Computed values

With SCAN, we obtain for Cs₃Cu₂I (space group P4/mmm, tetragonal) (remark: doubtful: it includes the strain energy of another functional's geometry) a formation energy of -0.31 eV per atom.
Calculations on BeHg₂ZnTe₄ (space group P-4m2, tetragonal) with PET-MAD-S 1.6+D3(BJ) (machine-learned potential) yield a formation energy of -0.32 eV per atom.
Calculations on SrPdIn (space group P-62m, hexagonal) with PET-OMat-S (machine-learned potential) yield a formation energy of -0.65 eV per atom.
Calculations on GaSc3N3As (space group P3m1) with SCAN+rVV10 yield a formation energy of -1.19 eV per atom.
Calculations on In₃Ga₄P₆As (space group Cm, monoclinic) with r²SCAN yield a formation energy of -0.43 eV per atom.
Calculations on CaLaMg (space group I4mm, tetragonal) with RPA@r²SCAN (remark: doubtful: it includes the strain energy of another functional's geometry) yield a formation energy of -0.02 eV per atom.
With GGA-PBEsol, we obtain for NiCoSi₄ (space group R-3m, rhombohedral) a formation energy of -0.55 eV per atom.
Calculations on YInTeSe (space group R3m, rhombohedral) with GGA-PBEsol yield a formation energy of -1.12 eV per atom.
Calculations on YZr₂Co₄Zn (space group R-3m, rhombohedral) with GGA-PBEsol yield a formation energy of -0.20 eV per atom.
Calculations on Ti₅WCo₄ (space group P4/mmm, tetragonal) with DFT-LDA (remark: doubtful: it includes the strain energy of another functional's geometry) yield a formation energy of -0.34 eV per atom.
Calculations on Hf₂Sn₃S₄Se₆ (space group P3m1, trigonal) with rev-vdW-DF2 yield a formation energy of -0.84 eV per atom.
Calculations on W2Mo2SeTe7 (space group P3m1) with SG4 (remark: doubtful: it includes the strain energy of another functional's geometry) yield a formation energy of -0.25 eV per atom.